Simulation summary

Crystal & Case & Theory & Remark & Result \\
\hline
the transition state of the gas-phase protolysis SiCl(CH3)2(OCH3) + CH3OH → SiCl(CH3)(OCH3)2 + CH4 & singlet path & ωB97X-D3(BJ) & - & length of the developing hydrogen–carbon bond 1.48 Å; Mayer bond order of the forming H-C bond 0.34 \\
the transition state of the gas-phase protolysis Ru(EtCp)(dmpd) + HI → Ru(dmpd)I + EtCpH & singlet path; EtCpH: 1-ethylcyclopentadiene, dmpd: 2,4-dimethylpentadienyl & ωB97X-D3(BJ) & a structure keeps a stray imaginary mode & length of the developing hydrogen–carbon bond 1.87 Å; Mayer bond order of the forming H-C bond 0.12 \\
gas-phase complex formed between Ta(CH$_{3}$)$_{3}$Cl$_{2}$ and CH$_{3}$C(O)OH before protolysis releases CH$_{4}$ and leaves Ta(CH$_{3}$C(O)O)(CH$_{3}$)$_{2}$Cl$_{2}$ & singlet & ωB97X-D3(BJ) & - & r_H–C (bond formed during the reaction) 3.43 Å; MBO(H–C) for the bond formed during the reaction 0.00 \\
the transition state of the gas-phase protolysis RuCp2 + CH3CH2OH → Ru(CH3CH2O)Cp + CpH & singlet path & ωB97X-D3(BJ) & - & length of the developing hydrogen–carbon bond 1.29 Å; Mayer bond order of the forming H-C bond 0.59 \\